Simulation summary

Within r2SCAN+rVV10, trigonal Bi2 Ca1 Sr2 (P3̄m1) is found to have a 6s-projected electron count per Bi site in the occupied bands of 1.8, a VBM-referenced center of mass of the occupied Bi 6s partial DOS of -10.24 eV, a 6p-projected electron count per Bi site in the occupied bands of 4.9 and a VBM-referenced center of mass of the occupied Bi 6p partial DOS of -1.69 eV.